{"formula": "orthorhombic Cr3C2(001) with a body-centered cubic Na(110) overlayer, fit 2", "xc": "r2SCAN+rVV10", "W_sep [J m-2]": 1.39, "shortest film–substrate distance [Å]": 2.80, "contact potential difference V_CPD [eV]": -1.85}
{"formula": "Fm-3m KBr(110) on Pm-3m SrTiO3(110)", "xc": "r2SCAN+rVV10", "W_sep [J m-2]": 0.597, "shortest film–substrate distance [Å]": 2.60, "dipole-induced potential shift at the interface [eV]": -0.418}
{"formula": "P63/mmc Tc(0001) on P63mc InN(0001)A", "xc": "r2SCAN+rVV10", "remark": "this method failed a lab check: work of separation", "W_sep [J m-2]": 3.47}
{"formula": "sulvanite-type Cu3TaTe4(110) with a cubic MgAl2O4(110) overlayer", "xc": "r2SCAN+rVV10", "W_sep [J m-2]": 0.800, "shortest film–substrate distance [Å]": 1.90, "dipole-induced potential shift at the interface [eV]": 0.438}
{"formula": "cubic AlP(110) with a hexagonal MoSe2(0001) overlayer", "xc": "r2SCAN+rVV10", "W_sep [J m-2]": 0.256, "shortest film–substrate distance [Å]": 3.35, "dipole-induced potential shift at the interface [eV]": -0.0368}
{"formula": "3C-Ag(111) with a tetragonal Ta2Si(112) overlayer", "xc": "r2SCAN+rVV10", "W_sep [J m-2]": 2.67, "shortest film–substrate distance [Å]": 2.56, "contact potential difference V_CPD [eV]": -0.366}
{"formula": "Ia-3 Dy2O3(110) on Fm-3m Cs2SnCl6(110)", "xc": "r2SCAN+rVV10", "W_sep [J m-2]": 0.320, "shortest film–substrate distance [Å]": 2.75, "dipole-induced potential shift at the interface [eV]": -0.599}
{"formula": "rhombohedral CaPtF6(12-32) with a cubic CaO(100) overlayer", "xc": "r2SCAN+rVV10", "W_sep [J m-2]": 0.373, "shortest film–substrate distance [Å]": 2.32, "dipole-induced potential shift at the interface [eV]": -1.51}
{"formula": "Pb(001) on MoN(10−10) (δ-MoN structure)", "xc": "r2SCAN+rVV10", "W_sep [J m-2]": 0.900, "W_adh (upper limit 2 × metal surface energy) [J m-2]": 0.901, "angle of contact [°]": 21.4, "interfacial distance [Å]": 2.18}
{"formula": "Pm-3m LaMg(110) on Im-3m W(110)", "xc": "r2SCAN+rVV10", "W_sep [J m-2]": 3.03, "shortest film–substrate distance [Å]": 2.82, "contact potential difference V_CPD [eV]": -1.62}
{"formula": "orthorhombic Ag3Sn(100) with a hexagonal close-packed Lu(0001) overlayer", "xc": "r2SCAN+rVV10", "W_sep [J m-2]": 2.67, "shortest film–substrate distance [Å]": 2.86, "contact potential difference V_CPD [eV]": -0.855}
{"formula": "cubic RuTe2(110) with a monoclinic ZrSe3(001) overlayer", "xc": "r2SCAN+rVV10", "W_sep [J m-2]": 0.344, "shortest film–substrate distance [Å]": 2.97, "dipole-induced potential shift at the interface [eV]": 0.556}